First-principles data

crystal & symmetry & system & theory & remark & mean electron effective mass [electron masses] & measured \\
\hline
wurtzite gallium(III) phosphide & - & ε = +1.5% along [1-100], all other strain components zero & PW91 & - & 0.18 & GaP (F-43m): electron mass = 0.25 m_e (n-type, cyclotron mass, B along [100], pulsed-field cyclotron resonance) \\
B2PN & P-4m2, no. 115 & - & RPBE & - & 0.31 & - \\
AlGa2B3N6 & R3, no. 146 & - & rev-vdW-DF2 & - & 0.52 & - \\
ordered MgS0.8Se0.2 & Cm, no. 8 & - & DFT-r2SCAN & - & 0.26 & - \\
KNbO3 & P4mm & -1.5% uniaxial strain along [110] & r2SCAN+D3(BJ)-ATM & doubtful & 0.43 & - \\
Sn8S3Se3Te2 & Pm & - & rev-vdW-DF2 & - & 0.20 & - \\
CaAl2S4 & Fd-3m & - & vdW-DF-cx & - & 0.49 & - \\
ordered Mg0.6Zn0.4O & R-3m, no. 166 & +3% [0001] uniaxial strain & DFT-PBE & - & 0.29 & - \\
Hf2AlLiO6 & Pmm2, no. 25 & cell parameters taken from LiAlTi2O6 & DFT-PBEsol & - & 0.50 & - \\
Zn3CaO4 & Amm2, no. 38 & +2% (010) biaxial strain, out-of-plane dimension fixed & DFT (LDA) & - & 0.23 & - \\
InHF2 & P4/mmm & on the lattice of ScHF2 & DFT-PBEsol & - & 0.29 & - \\
InBiSnTe4 & - & free-standing 2D crystal, in-plane εxx = εyy = -0.75% & DFT-PBE & doubtful: the gap is so narrow that the bands may be inverted & 0.26 & - \\
Al2YScO6 & P-3m1, no. 164 & under an applied pressure of 2.5 GPa & DFT-PBE & - & 0.43 & - \\
Zr2HfGeO8 & P-4m2, no. 115 & - & DFT-PBE & - & 0.36 & - \\
ordered Ba0.5Sr0.5TiO3 & Pm, no. 6 & under an applied pressure of 6 GPa & vdW-DF-C09 & - & 0.53 & - \\
Sn3CaO4 & Cm, no. 8 & under an applied pressure of 2 GPa & rev-vdW-DF2 & - & 0.45 & - \\